Calculated properties

At the r2SCAN ΔSCF on r2SCAN+rVV10 geometries level, a C atom (bonded to 2 H, C and Zn) of intact adsorbed ZnEt2 on fluorinated monoclinic HfO2(001), with 7.6 bridging F per nm² (coverage 0.95 per nm²) (remark: its lab check passed, but had no case like this; one of several forms of this termination; the surface is metastable, as it has a lower form) shows a C 1s core ionization energy (relative to the vacuum level of the surface with no adsorbate, calibrated using one experimental peak) of 289.06 eV.

According to r2SCAN+rVV10, single-layer SiS with the SnS-type structure (relaxed from a polar start) (remark: not checked against measurements; the polarization's branch is taken from another method; another form is lower than the polar one) has a 2D polarisation P∥ parallel to the layer of 647 pC/m and an effective charge from the dipole moment per metal atom divided by its polar displacement of 3.8 e.

According to DFT-HSE06, Mg_Si-V_Si in 4H-SiC (space group P6_3mc, no. 186) (on the hexagonal site of Si and the quasi-cubic site of Si, net spin 2 μB at charge -2 and 3 μB at charge -3) (remark: the same atoms are lower as another defect; the spin is unsure; may be a broken-symmetry spin state; the pair isn't bound at some charges; such values missed their lab check) has an E_rel (q = -2, from the q = -3 geometry) of 0.24 eV, a HR factor, q = -2, starting at the q = -3 geometry of 3.6, an effective phonon frequency ħΩ for charge state -2 in the -2/-3 configuration coordinate diagram of 52 meV, an E_rel (q = -3, from the q = -2 geometry) of 0.24 eV, a HR factor, q = -3, starting at the q = -2 geometry of 3.6 and an effective phonon frequency ħΩ for charge state -3 in the -2/-3 configuration coordinate diagram of 53 meV.

According to harmonic transition-state theory on optB88-vdW//rev-vdW-DF2, MoO2Br2* dissociation to MoO2Br* + Br* on NH/Mo(321) with 12.6 NH species/nm² (1.11 nm² cell) (remark: the same calculation in rev-vdW-DF2 missed its lab check on clean surfaces' barriers; it may split as it lands; a ligand has nearly left the adsorbed molecule; may be too fast, as any rise to the separated fragments isn't counted) has a log₁₀ of the forward rate constant kf (s⁻¹) at 200 °C of 11.4, a log₁₀ of the forward rate constant kf (s⁻¹) at 300 °C of 11.6 and a log₁₀ of the forward rate constant kf (s⁻¹) at 400 °C of 11.7.

At the HSE06-D3(BJ)//r2SCAN+rVV10 level, the etch step (*N)3SiF + HF(g) → (*N)2SiF2 + *NH (HF breaking the Si-N back bond, with a neighbouring group of the surface as the proton's relay) on β-Si3N4(10-10) with a mixed termination of 4.5 NH2 nm⁻² and 4.5 NH nm⁻² (1.32 nm² cell) (remark: r2SCAN+rVV10 missed its lab check on barriers) shows an intrinsic activation barrier (referenced to the adsorbed reactants) of 2.19 eV, a TS energy relative to isolated reactants of 1.28 eV and a reverse activation energy of 1.54 eV.

At the LAK on r2SCAN geometries level, an O atom (bonded to 2 Ga and 1 Zn; 2.79 Å from the defect) at an O vacancy holding one H (charge +1; as H on metal; the missing O was bonded to 2 Ga and 1 Zn; nearest metals Ga at 1.9 Å, Zn at 2.0 Å, Ga at 2.5 Å, Ga at 2.5 Å and Zn at 3.5 Å) in a-GaZnO (Ga:Zn = 2:1) (remark: such values missed their lab check; a learned potential made the glass; includes a lasting rearrangement of the glass) shows a ¹⁷O QCC (C_Q) of 5.65 MHz.

According to CCSD(T)//ωB97X-D3(BJ), the gas-phase dissociative ionization e⁻ + RhCp(C2H4) → Rh(C2H4) + Cp⁺ + 2 e⁻ (remark: not checked against measurements; some of this molecule's thresholds have a large triples correction) has a 0 K thermochemical threshold energy of 11.93 eV.

At the HSE06 on r2SCAN geometries level, an O atom (bonded to 2 In and 1 Zn; 2.58 Å from the defect) at interstitial H (charge -1; as H on metal; nearest metals Zn at 1.7 Å, Zn at 2.0 Å, In at 2.0 Å, In at 2.8 Å and Zn at 3.3 Å) in a-InZnO (In:Zn = 1:2) (remark: such values missed their lab check; a learned potential made the glass; it may ionize in a larger cell; usually not the lowest form at this charge) shows a ¹⁷O QCC (C_Q) of 4.30 MHz.

At the DFT-PBEsol level, the band of the antisymmetric deformation of CH3 bonded to C (2 modes per cell) at the reacting site after the step O-H* + Ru(EtCp)2 → O-Ru(EtCp)* + EtCpH on hydroxylated α-Al2O3(0001) slab bearing 15.3 bridging OH per square nanometer of surface (1.4 nm² cell) (remark: not checked against measurements; the product may have lower forms; rough, from few k-points) shows an infrared intensity per cell, sum of the two in-plane polarizations of 4.4 km/mol.

According to r2SCAN+rVV10, the etch step (*Ge)GeBr3 → *GeBr + GeBr2(g) (GeBr2 leaving; once the site has reacted with 2 Br2) on (100) germanium with a 2×1 dimer reconstruction and every dimer atom singly Br-terminated (1.28 nm² cell) (remark: a state is metallic, and so sensitive to the k-mesh; includes the strain of a crowded layer; other bonds change too; the group first parts from its back bond; the path was followed in a higher electronic state) has a zero-point correction to the activation barrier (from an intermediate) of -0.02 eV.

According to HSE06-D3//r2SCAN+rVV10, trimethylgallium (TMG) on pristine InAs(110) (coverage 0.64 per nm², intact) (remark: the same calculation in r2SCAN+rVV10 missed its lab check) has an E_ads (negative for stable adsorption) of -1.21 eV.

At the transition-state theory with Eckart tunneling on ωB97M-V//ωB97X-D3(BJ) level, the oxidative addition reaction Co(CH2CHCH2)(CO)2 + CH3OH → CoH(CH2CHCH2)(CH3O)(CO)2 in the gas phase (remark: this method missed its lab check on rates; may be far slower at low pressure) shows a log10 of the high-pressure-limit rate constant (cm³ molecule⁻¹ s⁻¹) at 100 °C of -33.3, a log10 of the high-pressure-limit rate constant (cm³ molecule⁻¹ s⁻¹) at 200 °C of -29.4, a log10 of the high-pressure-limit rate constant (cm³ molecule⁻¹ s⁻¹) at 300 °C of -26.8 and a log10 of the high-pressure-limit rate constant (cm³ molecule⁻¹ s⁻¹) at 400 °C of -25.0.

According to DFT-HSE06, substitutional N on the O site near the interface of SiO2 on the polar faces of GaN (2.6 Å into the amorphous SiO2 from interface 2, the N face, (000-1), of GaN against SiO2, at a site bonded to 2 Si) (remark: one site in one model; includes a wider rearrangement of the stack; not converged with the cell's size; this method missed its lab check) has an effective correlation energy U (negative for negative-U behavior), charge state +2 of 0.33 eV and an effective correlation energy U (negative for negative-U behavior), charge state +1 of 0.55 eV.

At the r2SCAN ΔSCF on r2SCAN+rVV10 geometries level, an Al atom (bonded to 3 Cl, and to O of the surface) of intact adsorbed AlCl3 on amorphous Si2N2O (NH2: 1.7 nm⁻², OH: 3.4 nm⁻², NH: 3.4 nm⁻²) (coverage 0.85 per nm²) (remark: not checked against measurements; one small patch, and a learned potential made the glass; the surface is metastable, as it has a lower form; a bond of the surface opens) shows an Al 2p3/2 XPS peak shift in binding energy, referenced to Al with 3 bonded Cl neighbours in AlCl3 vapour of -3.61 eV, an Al 2p3/2 BE shift, initial-state part (reference: Al bonded to 3 Cl in gas-phase AlCl3) of -2.65 eV and a final-state contribution to the Al 2p3/2 core-level shift relative to Al bonded to 3 Cl in gas-phase AlCl3 of -0.96 eV.

At the r2SCAN+rVV10 level, the reaction In-O + H2 → In-H + H-O of one molecule with one In-O bond in a-In2O3 (at one 2.24 Å bond picked as typical, with the attacked In bonded to 6 O, and the leaving O to 4 In at angles of 97°, 99° and 111° to the bond) (remark: a learned potential made the glass; reducing the cations instead may be far more favourable) shows a calculated supercell bandgap at the Γ point in the transition state of 1.19 eV and a calculated Eg (supercell, Γ, product state) of 1.16 eV.

According to rev-vdW-DF2//r2SCAN+rVV10, a neutral Si atom on As's site in clean (2×2)-reconstructed GaAs(111)A surface (1.66 nm² cell) (remark: r2SCAN+rVV10 missed its lab check; a carrier lies partly on the slab's underside) has a ΔE_seg(6→2, 4-fold site), negative = favourable of 0.03 eV, a sixth-to-second-layer segregation energy for the threefold site, negative if favorable of 0.26 eV and a fourth-layer segregation energy, referenced to the sixth layer, negative if favourable of -0.03 eV.

According to r2SCAN+rVV10//rev-vdW-DF2, the reaction 5 Ti(N(CH3)2)2Cl2(g) + 3 SiCl4(g) + 6 H2(g) → Ti5Si3(s) + 10 CH3NCH2(g) + 22 HCl(g) (remark: this method missed its lab check, putting depositions too far uphill) has a ΔE_elec of reaction of 36.12 eV, a Gibbs reaction energy at 200 °C, all gases at 1 bar each of 22.10 eV, a Gibbs reaction energy at 300 °C, all gases at 1 bar each of 19.55 eV and a Gibbs reaction energy at 400 °C, all gases at 1 bar each of 16.99 eV.

At the ωB97M-V/SMD//B3LYP-D4 with 12 explicit outer waters and a learned potential's vibrations level, the aqueous conversion of [Zr(C9H6NO)(OH)(H2O)4]²⁺ (capped trigonal prismatic, singlet, ligand bound by 1 phenolic O and 1 ring N) to [Zr(C9H7NO)(OH)2(H2O)5]²⁺ (dodecahedral, singlet, ligand bound by 1 phenolic O, protonated at ring N) (balanced by liquid water; ligand, in any protonation state: 8-hydroxyquinolinate) (remark: not checked against measurements; unsure by about 10 kJ/mol) shows a ΔG° at 25 °C of 21.0 kJ/mol.

According to HSE06 on r2SCAN geometries, an extra Sb atom in amorphous AlN (charge +1, Fermi level at mid-gap, mean over cells' lowest sites) (remark: not checked against measurements; a learned potential made the glass; the glass settled further in some cells) has an insertion energy relative to an isolated Sb atom of -0.31 eV.

At the PBEsol ΔSCF on r2SCAN+rVV10 geometries level, a C atom (in a molecule with no bond to the surface; bonded to H, O and C) of intact adsorbed benzaldehyde on Ru(0001)-(1×1)-H with H in all fcc hollows (coverage 0.99 per nm²) (remark: its lab check passed, but had no case like this; a charge-transfer final state, so the main line may lie higher) shows a binding energy of the C 1s photoemission line (zero at the Fermi level, calibrated using one measured line) of 285.63 eV.

At the rev-vdW-DF2 level, Ni(CH2CHCH2)2* → Ni(CH2CHCH2)(CH2CHCH)* + H* on the Ni-terminated (100) surface of δ-Ni2Si (b < a < c setting) with 6.7 CH3/nm² preadsorbed (1.05 nm² cell) (remark: this method missed its lab check on clean surfaces' barriers; the surface itself rearranges; the layer rearranges into a higher form than its reference, and a lower one may exist; getting through the layer probably has a higher barrier; it binds differently on the clean surface) shows a transition-state destabilization relative to the clean surface, both energies referenced to the gas (positive = less stable) of 2.69 eV.

According to DFT-HSE06, C on Se's site beside C on Se's site across the layer in free-standing monolayer 2H-WSe2 (remark: such values missed their lab check) has a (+/0) level relative to the valence band maximum of -0.19 eV, a (+/0) level's depth below the conduction band minimum of 2.27 eV, a vacuum-referenced (+1/0) charge transition level of -5.67 eV, a (0/-) level relative to the valence band maximum of 0.80 eV, a (0/-) level's depth below the conduction band minimum of 1.27 eV and a vacuum-referenced (0/-1) charge transition level of -4.67 eV.

According to ωB97M-V/SMD//B3LYP-D4 with no outer waters, aqueous-phase [La(C6H4O2)2(H2O)5]− (distorted capped square antiprismatic, singlet, ligand bound by 4 phenolic O; ligand, in any protonation state: catecholate) has a HOMO level of -7.074 eV, a LUMO energy level (E_LUMO, potentially a diffuse state) of 0.574 eV, a solvation energy from a continuum solvent model of -312.8 kJ/mol and an electric dipole moment μ (centre-of-mass origin) of 7.41 D.

At the HSE06-D3(BJ)//r2SCAN+rVV10 level, the etch step (*O)2Si(OH)2 + H2O(g) → (*O)Si(OH)3 + *OH (H2O breaking the Si-O back bond; once the site has reacted with 1 H2O) on α-quartz SiO2(10-10) surface with 7.6 vicinal Si-OH groups per nm² (1.31 nm² cell) shows a calculated thin-slab bandgap (before the etch step, surface states included) of 7.45 eV, an E_HOMO (slab, before reaction, vs. vacuum) of -9.45 eV, a vacuum-referenced lowest unoccupied eigenvalue of the slab prior to the step of -2.00 eV, a calculated E_gap (thin slab, incl. surface states, TS) of 7.08 eV and a calculated electronic band gap of the product-adsorbed thin slab, with surface states included of 7.41 eV.

According to rev-vdW-DF2, the splitting of surface-bound C2H6 into 2 surface-bound CH3 fragments on aluminum-terminated Ni2Al3(10-11) (remark: not checked against measurements) has an energy change of the surface reaction, each species adsorbed on its own of -0.83 eV.

According to ωB97X-D3(BJ), the transition state of the gas-phase silylation Ni(Me-amd)2 + SiH4 → Ni(Me-amd)(SiH3) + HMe-amd (triplet path; HMe-amd: N,N'-dimethylacetamidine, Me-amd: N,N'-dimethylacetamidinate) has a Ni-N distance (breaking bond) of 2.02 Å, a Mayer bond order for the Ni-N bond being cleaved of 0.66, a H-Si distance (breaking bond) of 1.79 Å, a Mayer bond order for the H-Si bond being cleaved of 0.48, an incipient Ni–Si bond distance of 2.52 Å and a Ni–Si Mayer bond order (forming bond) of 0.48.

At the binary-encounter-Bethe (BEB) theory on Hartree-Fock orbitals with an ωB97M-V threshold level, gaseous SiCl2(NMe3) (name: dichloro(trimethylamine)silicon) (remark: this method missed its lab check) shows a maximum total electron ionization cross section σ_max of 19.6 Å².

At the RPBE//rev-vdW-DF2 level, the decomposition of NiCl2* to NiCl* + Cl* over silicon-terminated NiSi2(111) with preadsorbed nickel (15.6 atoms/nm²) (1.15 nm² cell) shows a barrier height from the adsorbed reactant to the transition state of 0.48 eV, a reverse activation energy relative to the separately adsorbed products of 0.17 eV and an energy of the activated complex relative to the reactant in the gas phase of -2.05 eV.

According to PBEsol ΔSCF on r2SCAN+rVV10 geometries, a W atom (in Cl4W; bonded to 4 Cl, and to Si and Ni of the surface) of reacted WCl5 (split into Cl4W (on Ni and Si) and Cl (on Si)) on clean (010)-oriented NiSi surface (Pnma convention, b shorter than a and c) (coverage 0.89 per nm²) (remark: its lab check passed, but had no case like this; the thin slab distorts; the surface is metastable, as it has a lower form; its calibration, in a metal, may not carry over; other products may be lower; about the mean of a spin-split line; less sure for a transition metal in a compound) has a binding energy of the W 4f7/2 photoemission line (zero at the Fermi level, calibrated using one measured line) of 31.86 eV.

According to r2SCAN ΔSCF on r2SCAN+rVV10 geometries, a C atom (in C8H27HfN4; bonded to 3 H and N; one of 8 alike) of reacted Hf(NMe2)4 (turned into C8H27HfN4 (with H3 from the slab, on O)) on (111) face of TiN with a full O adlayer, one-third H-capped, occupying the positions of the missing next N layer (coverage 0.62 per nm²) (remark: not checked against measurements; an idealized termination; other products may be lower) has an initial-state part of the C 1s shift (relative to C bonded to 3 H and N in gaseous Hf(NMe2)4, a mean over 8 such atoms, after adding the adsorbate-free surface's work function) of 1.44 eV.

At the binary-encounter-Bethe (BEB) theory on G0W0 levels//ωB97X-D3(BJ) level, gaseous Ta(O)Me3 (name: trimethyloxotantalum) (remark: not checked against measurements) shows a total ionization cross section at an incident electron energy of 100 eV of 16.0 Å², a total ionization cross section at an incident electron energy of 200 eV of 12.7 Å², a total ionization cross section at an incident electron energy of 500 eV of 7.46 Å² and a total ionization cross section at an incident electron energy of 1000 eV of 4.53 Å².

According to binary-encounter-Bethe (BEB) theory on G0W0 levels//ωB97X-D3(BJ), gaseous SiF2(NHMe) (name: difluoro(methylamido)silicon) (remark: not checked against measurements) has a total ionization cross section at an incident electron energy of 10 eV of 0.0987 Å², a total ionization cross section at an incident electron energy of 12 eV of 0.405 Å², a total ionization cross section at an incident electron energy of 15 eV of 0.971 Å², a total ionization cross section at an incident electron energy of 20 eV of 2.76 Å², a total ionization cross section at an incident electron energy of 30 eV of 5.98 Å² and a total ionization cross section at an incident electron energy of 50 eV of 9.03 Å².